Simulation summary

When an O atom (neighbours Zn at 1.94 Å (which has 3 O), Zn at 2.01 Å (5 O), Zn at 2.01 Å (4 O), Zn at 2.06 Å (4 O); 2.79 Å from the defect) at an O vacancy (charge +1; the missing O was bonded to 4 Zn; nearest metals Zn at 1.8 Å, Zn at 1.9 Å, Zn at 2.4 Å, Zn at 3.0 Å and Zn at 3.1 Å) in gallium zinc oxide (amorphous, 1 Ga per 5 Zn) is calculated with r2SCAN (remark: a learned potential made the glass; this form is never the stable one in HSE06), the local s spin magnetization inside the PAW sphere is 0.004 electrons and the atomic p spin population (PAW sphere) is 0.046 electrons. We ran r2SCAN-D4/SMD//B3LYP-D4 on the GeH(GeH3)(OH)–H + HF reaction in water (Ge–H cleavage, germanium cluster model) (adduct-free direct pathway, 1 M etchant, 3 added explicit waters) (remark: this method missed its lab check; ωB97M-V's barriers for Ge and SiGe are far above those from measured etch rates) and found that its ΔG‡ at 25 °C (maximum rise in G from the reactants or any prior minimum) is 103.3 kJ/mol and its common logarithm of the transition-state theory (TST) rate per bond per second in 1 molar etchant at 25 °C is -5.3. When an In atom (neighbours O at 2.14, 2.15, 2.18 and 2.21 Å; nearest metal In at 3.09 Å; 1.96 Å from the defect) with the most spin in its sphere at an O vacancy (charge +1; the missing O was bonded to 2 In and 1 Zn; nearest metals In at 2.0 Å, Zn at 2.1 Å, In at 2.2 Å, Ga at 3.5 Å and In at 3.5 Å) in non-crystalline In–Ga–Zn oxide with [In]:[Ga]:[Zn] = 4:2:3 is calculated with r2SCAN (remark: a learned potential made the glass; it may ionize in a larger cell; this form is never the stable one in HSE06), the local s spin magnetization inside the PAW sphere is 0.102 electrons, the atomic p spin population (PAW sphere) is 0.047 electrons and the d-projected spin population within the atomic PAW sphere is 0.006 electrons. We ran B2GP-PLYP-D3(BJ)//ωB97X-D3(BJ) on the gas-phase dissociative ionization e⁻ + GaMe2(NMe3) → GaMe2⁺ + NMe3 + 2 e⁻ (remark: not checked against measurements) and found that its thermodynamic threshold energy at 0 K is 6.67 eV. We ran r2SCAN (VASP) on interstitial Ni at the extrinsic stacking fault on (111) in Ge (Fd-3m) (charge 0, relative to its lowest site in the bulk) (remark: not checked against measurements) and found that its relative energy of the site adjacent to 6 germanium atoms at a distance of 0.0 Å from the middle of the fault is -0.020 eV, its relative energy of the site adjacent to 6 germanium atoms at a distance of 1.6 Å from the middle of the fault is -0.107 eV, its relative energy of the site adjacent to 6 germanium atoms at a distance of 3.3 Å from the middle of the fault is -0.160 eV and its relative energy of the site adjacent to 6 germanium atoms at a distance of 9.9 Å from the middle of the fault is 0.003 eV. We ran RPBE//rev-vdW-DF2 on CH3CH(CH2)CH3 ligand dissociation on Al/Co-terminated CoAl(110) (Al(CH3CH(CH2)CH3)Cl* → AlCl* + CH3CH(CH2)CH3*) and found that its activation barrier relative to the adsorbed reactant is 0.57 eV. We ran rev-vdW-DF2 on an ordered monolayer of the aminosilane C12H29NSi (O-H* + R-SiMe2(NMe2) → O-SiMe2R* + HNMe2, R = octyl) on α-Al2O3(0001) (hydroxylated, 15.3 μ-OH/nm²) (surface density 3.41 molecules per nm², 2 in each cell) (remark: not checked against measurements) and found that its energy change per molecule on reaction of the gas with the uncoated surface (negative if energy is released) is 0.08 eV and its area-normalised energy of reaction between the uncoated substrate and the vapour (negative when exothermic) is 0.3 eV/nm². When the reaction AlH2I* → AlHI* + H* on Al-terminated Al3Ta(110) is calculated with rev-vdW-DF2, the length of the breaking Al-H bond in the transition state is 2.47 Å, the absolute value of the transition-state imaginary frequency, frozen slab is 346 1/cm, the net adsorbate charge at the transition state from Bader analysis is -0.99 e and the ΔE_ZPE‡ for the forward reaction is -0.09 eV. We ran r2SCAN on Si3N4 (P63/m) (β-Si3N4-type structure, in hydrostatic tension) and found that its length of the most stretched Si–N bond at 0% mean linear strain is 1.734 Å, its length of the most stretched Si–N bond at 0.8% mean linear strain is 1.747 Å, its length of the most stretched Si–N bond at 2% mean linear strain is 1.767 Å, its length of the most stretched Si–N bond at 4% mean linear strain is 1.801 Å, its length of the most stretched Si–N bond at 6% mean linear strain is 1.837 Å and its length of the most stretched Si–N bond at 8% mean linear strain is 1.873 Å. When cyclo[C(CH2CH3)CHCH(O)CHCHCH]* + O* → cyclo[C(CHCH3)CHCH(O)CHCHCH]* + OH* on Mo(111) is calculated with rev-vdW-DF2 (remark: not checked against measurements), the ΔE_rxn (species adsorbed separately) is 0.17 eV. When α-gold monoselenide (C2/m) (r2SCAN-optimized geometry with lattice parameters b < c < a) is calculated with r2SCAN+SOC (remark: without dispersion, so weakly bound layers or chains may lie too far apart), the resistivity times electron mean free path (same λ for all states, from the directional mean of the conductivity) is 113 ×10⁻¹⁶ Ω m². We ran r2SCAN+rVV10 on the band of the bend of SiH bonded to three C (2 modes per cell) at the reacting site before the step H* + H* → H2(g) (at an atom of a step's edge and the lower terrace's nearest (C-H and Si-H); with very narrow terraces) on H-covered 4H-SiC(0001) with bilayer steps (2.6 nm² cell) (remark: not checked against measurements; less sure, as it couples to atoms that were held) and found that its surface-normal component of the infrared intensity per cell is 0.1 km/mol. We ran PBEsol on interstitial C in Zr3Al (Pm-3m) (remark: not checked against measurements) and found that its formation energy above that of the most favorable C site, at the Zr-rich extreme where the formation energy of a native defect falls to zero is 0.00 eV, its formation energy above that of the most favorable C site, at the Al-rich extreme where the formation energy of a native defect falls to zero is 0.00 eV and its ΔEf relative to the most stable C site (midpoint chemical potentials) is 0.00 eV. When the gas-phase reaction PbI4 → PbI3 + I is calculated with ωB97M(2)//PBE0-D3(BJ), the enthalpy of bond dissociation at 298 K is 157.6 kJ/mol. We ran LAK on buckhornite (Pb2BiAuTe2S3) (r2SCAN-relaxed structure, a < c < b) (remark: without dispersion, so weakly bound layers or chains may lie too far apart) and found that its ⟨vF⟩ is 8.90 ×10⁵ m/s. We ran scalar-relativistic r2SCAN on an isolated pair of neutral Ge and Rh atoms (lowest electronic state found, the interaction energy over the bare nuclei's repulsion) (remark: not checked against measurements) and found that its φ(r = 0.3 Å) is 0.130, its φ(r = 0.35 Å) is 0.101, its φ(r = 0.4 Å) is 0.0807, its φ(r = 0.45 Å) is 0.0656, its φ(r = 0.5 Å) is 0.0523 and its φ(r = 0.6 Å) is 0.0331.